First-principles data

## ScBS$_{2}$O (Cc)
PBE results
mean shortest distance from O to any other atom: 1.354 Å
mean shortest distance from S to any other atom: 1.838 Å